[SevenNet-l3i5 (machine-learned potential)] cubic Cu-Nb compound CuNb (space group Pm-3m): elastic constant C11 = 135.3 GPa, elastic constant C12 = 161.0 GPa, elastic constant C44 = 64.92 GPa